DFT results

## trigonal KAgPtF6 [P312, trigonal]
DFT (r2SCAN) results
K_0: 26 GPa